MACE-MPA-0 (machine-learned potential) run on BaAg2SnS4 (I222, #23), -3.6% uniaxial strain along [010], other dimensions held finished: ΔE vs. the undeformed cell = 4.582 meV per atom, stress along the uniaxial loading direction (positive for tension) = -1.671 GPa
PET-OMAD-S+D3(BJ) (machine-learned potential) run on ordered Hg0.6Zn0.4Te (I-4m2, #119), -2.4% uniaxial strain along [001] finished: ΔE vs. the undeformed cell = 1.302 meV per atom, stress along the uniaxial loading direction (positive for tension) = -0.561 GPa
LDA run on sphalerite-type CdTe, +1% uniaxial strain along [001] finished: ΔE vs. the undeformed cell = 0.253 meV per atom, stress along the uniaxial loading direction (positive for tension) = 0.243 GPa
LDA run on Pb3Sn2SeTe4 (I4mm, #107), -1.2% uniaxial strain along [100] finished: ΔE vs. the undeformed cell = 0.755 meV per atom, stress along the uniaxial loading direction (positive for tension) = -0.608 GPa